Calculated properties

crystal & space group & system & method & remark & result \\
\hline
gas-phase dissociation PH(NHMe)2⁺ → P(NHMe)2 + H⁺ & - & - & ωB97M-V//ωB97X-D3(BJ) & not checked against measurements & D(0 K) 9.07 eV \\
(001)-(2×1) surface of Si$_{0.5}$Ge$_{0.5}$ strained to silicon (−2.0%), hydrogen-terminated away from the reaction site & - & reaction SiH2Cl2(g) → SiH2Cl* + Cl* (dissociative adsorption) at the two atoms of one dimer (bare Ge and bare Ge), 2.36 nm² cell & transition-state theory on rev-vdW-DF2//r2SCAN+rVV10 & r2SCAN+rVV10 missed its lab check on barriers; one random arrangement of the alloy & lg(k/s⁻¹), adsorbed state → TS, at 800 °C 9.4; lg(k/s⁻¹), adsorbed state → TS, at 1000 °C 9.8 \\
SiGe (F-43m) with Bi on 0.926% of the Ge sites (2.2×10²⁰ cm⁻³) & - & ordered alloy, periodic array of neutral dopants, at the undoped r2SCAN lattice & r²SCAN & not checked against measurements & mean stress-free linear lattice strain 0.092 %; doping-induced linear strain coefficient β (ε = βN) 4.25 Å3; computed lattice-strain component of ΔE$_{g}$ upon doping 0.004 eV \\
bare CoSi2(111), ending in a Si-Co-Si trilayer & - & F atom (bonded to C; F-C 1.37 Å; one of 4 alike) of intact adsorbed hexafluorobutadiene, coverage 0.91 per nm² & r2SCAN+rVV10 & at best metastable, as a reacted form is lower & height above the topmost non-hydrogen atom of the adsorbate-free surface 2.5 Å \\
4H-silicon carbide & #186 & nitrogen–phosphorus defect pair (N$_{i}$–P$_{Si}$), 4H polytype, charge +1, spin 1/2, on the quasi-cubic site of Si, about C1 symmetry, nucleus: P with 4 C at 1.73 to 1.82 Å, part of the defect, 1.73 Å from the atom with the most spin & PBEsol on HSE06 geometries & the isotropic part lacks core polarization; in a test radical the isotropic part was over 25% off the all-electron value & A$_{iso}$(³¹P) -55.8 MHz; axial hyperfine parameter b of phosphorus-31 (with A∥ = a + 2b) -2.62 MHz \\
orthorhombic (Pca2_1) Hf$_{0.5}$Zr$_{0.5}$O$_{2}$(111) ferroelectric capacitor with Ru(0001) electrodes at zero bias & - & 6 cation planes thick, ordered alloy, hcp Ru strained to fit the film, abrupt single-domain model, polarization counted from cubic fluorite & TASK on r2SCAN+rVV10 geometries & the same calculation in r2SCAN+rVV10 missed its lab check; includes any change in the interface's bonding & electron barrier change ΔΦ$_{n}$ upon polarization switching (away from the electrode minus toward it) -0.22 eV \\
clean C54-TiSi$_{2}$(001) & - & surface Ti atom (bonded to 8 Si, and to As of the adsorbate; level with the adsorbate-free surface's top heavy atom) beside intact adsorbed AsH3, coverage 0.64 per nm² & RPBE ΔSCF on r2SCAN+rVV10 geometries & its lab check passed, but had no case like this; the thin slab distorts; the surface is metastable, as it has a lower form; its calibration, in a metal, may not carry over; at best metastable, as a reacted form is lower & Ti 2p3/2 BE (vs. E$_{F}$, one-point calibration to experiment) 453.74 eV \\
silicon-I & - & hydrogen–carbon defect pair (H$_{i}$–C$_{i}$), charge 0, spin 1/2, about C1 symmetry, nucleus: Si with 4 Si at 2.33 to 2.36 Å, 3.69 Å from the atom with the most spin & r2SCAN on HSE06 geometries & the isotropic part lacks core polarization & Fermi-contact hyperfine coupling a for silicon-29 -26.1 MHz; axial spin-dipolar term b of the ²⁹Si A-tensor (A∥ = a$_{iso}$ + 2b) -3.15 MHz \\
the reaction Mo(NH)Cl4* → Mo(HCl)NCl3* on Mo/N-terminated β-Mo2N(001) & - & - & harmonic transition-state theory on optB88-vdW//rev-vdW-DF2 & the same calculation in rev-vdW-DF2 missed its lab check on barriers; no saddle was found on the path & log10 of the forward rate coefficient in s⁻¹ at 200 °C -1.0; log10 of the forward rate coefficient in s⁻¹ at 300 °C 1.9; log10 of the forward rate coefficient in s⁻¹ at 400 °C 3.9 \\
splitting of Zr(CH$_{2}$)(CH$_{3}$)* into Zr(CH$_{3}$)* and CH$_{2}$* on the silicon-terminated (021) face of ZrSi$_{2}$ (c the shortest axis, b the longest) & - & - & harmonic transition-state theory on optB88-vdW//rev-vdW-DF2 & the same calculation in rev-vdW-DF2 missed its lab check on barriers; the barrier may be too low, as DFT didn't follow the whole path & log10 of the forward rate coefficient in s⁻¹ at 200 °C 0.6; log10 of the forward rate coefficient in s⁻¹ at 300 °C 2.7; log10 of the forward rate coefficient in s⁻¹ at 400 °C 4.2; log10 k$_{b}$ (s⁻¹ per site, unit coverages) at 300 °C 4.8 \\
alpha-Al2O3 & R-3c & interstitial Al, charge -2, spin 1/2, about C3 symmetry, nucleus: Al with 6 O at 2.00 to 2.14 Å, 2.41 Å from the atom with the most spin & HSE & the state is in doubt; the isotropic part lacks core polarization & smallest-magnitude principal component of A(²⁷Al) 52.0 MHz; intermediate-magnitude principal value of the ²⁷Al hyperfine tensor 52.0 MHz; largest-magnitude principal value of the ²⁷Al hyperfine tensor 57.3 MHz \\
titanium impurity at the CSL Σ9 (114)[1$\bar{1}$0] symmetric tilt boundary in fcc copper & - & substituting for Cu 1.0 Å from the boundary plane, one solute atom per 1.08 nm² & r²SCAN & this method missed its lab check & impurity segregation energy with respect to the substitutional position in bulk Cu (negative = attractive) -0.06 eV \\
heavily silicon-doped InP (F-43m, 1.2×10²¹ dopant atoms/cm³ on 6.25% of the phosphorus sites) & - & periodic array of neutral dopants, at the undoped r2SCAN+rVV10 lattice, no spin-orbit coupling & HSE06 on r2SCAN geometries & not checked against measurements & E$_{VBM}$ − E$_{F}$ 0.238 eV; E$_{CBM}$ − E$_{F}$ 1.535 eV \\
the gas-phase reaction Cr(CO)5(py) → Cr(CO)5 + pyridine & - & py: pyridine & ωB97M-V//PBE0-D3(BJ) & this method missed its lab check & bond-breaking enthalpy at 298 K 129.5 kJ/mol; Gibbs energy change on reaction at 298 K and 1 bar 78 kJ/mol; Gibbs energy change on reaction at 500 K and 1 bar 40 kJ/mol; Gibbs energy change on reaction at 700 K and 1 bar 2 kJ/mol \\
a-SiO$_{2}$ (4.1 OH/nm²) & - & band of the antisymmetric C-H stretch of CH3 bonded to Si (2 modes per cell) at the reacting site after the step O-H* + SiMe2(NMe2)2 → O-SiMe(NMe2)2* + CH4, 1.5 nm² cell & r2SCAN+rVV10 & such values missed their lab check in r2SCAN+rVV10; one small patch, and a learned potential made the glass; the product may have lower forms & intensity-weighted mean harmonic frequency 3102 cm⁻¹; anharmonic wavenumber estimated from a Morse potential 2976 cm⁻¹; harmonic frequency with H replaced by D 2294 cm⁻¹ \\
CH2C(O)O adsorbed on Ru(0001) & - & - & rev-vdW-DF2 & - & Bader charge on the adsorbate (net) -0.88 e; Δφ on adsorption at 1.02 nm² per adsorbate 0.00 eV; upper end of the adsorbate's harmonic vibrational spectrum 3077 cm⁻¹ \\